Computed values

Q: What does AM05 give for SrMgAlNbO₆ (space group F-43m, No. 216) (remark: doubtful: the cell and its end members may not have kept one structure)?
A: The energy of mixing from Sr2AlNbO6 and Mg2AlNbO6 in the Fm-3m structure is 8.156 meV/atom.